Calculated properties

## InAl<sub>2</sub>Bi<sub>3</sub> (space group P3m1, #156)
rVV10 results
density: 7.934 g/cm³
mean distance to the nearest neighbour: 3.122 Å
lattice constant a: 3.453 Å
lattice constant c: 16.13 Å
mean distance from the Bi site to its first shell of neighbours: 3.470 Å